Simulation summary

1. KLaS2 [P6_3/mmc]: HSE calculated minimum direct band gap 3.780 eV, harmonic mean of the directional hole effective masses 1.392 m₀
2. Ag2GeHgS2Se2 [Fmm2]: B1WC calculated minimum direct band gap 0.788 eV
3. ordered TlGaSe1.5Te0.5 [R3m], (0001) plane strained biaxially by +2.4%: HSE06+D3(BJ) calculated minimum direct band gap 0.349 eV, strain energy per atom 8.366 meV per atom, average of the two in-plane principal stresses (tension taken as positive) 1.929 GPa
4. MgAl2ZrO6 [P-3m1]: HSE calculated minimum direct band gap 3.224 eV
5. BeSe [P42/mnm]: DD-RSH-CAM calculated minimum direct band gap 4.736 eV [experiment: BeSe (zincblende, F-43m): smallest direct gap 5.5 eV (direct gap at zone centre)]
6. O3Sr2Zn [Pnma], (100) plane strained biaxially by +1%: HSE calculated minimum direct band gap 4.219 eV
7. BaO8SSeSr [P3m1], (10-10) plane strained biaxially by +1%: DFT-LDA calculated minimum direct band gap 4.082 eV
8. PtSe8SnZr2 [P3m1]: HSE06+D3(BJ) calculated minimum direct band gap 1.451 eV
9. I6SnSr2 [C2/m]: DD-r2SCANH calculated minimum direct band gap 3.995 eV
10. BiF6RbZn [P312]: r2SCAN0 calculated minimum direct band gap 7.151 eV
11. GeHf2O8Ti [Cmm2], cell parameters taken from Hf2ZrTiO8: r²SCAN calculated minimum direct band gap 2.453 eV
12. ordered Hg0.75Cd0.25S [P-43m]: HISS calculated minimum direct band gap 1.199 eV